Computed values

crystal  case  theory  mean N–host bond distance at a ninth-layer site [Å]
clean Si(001)-2×1, calculated in a cell of four dimers  neutral N atom on Si's site, 1.18 nm² cell  r2SCAN+rVV10  1.84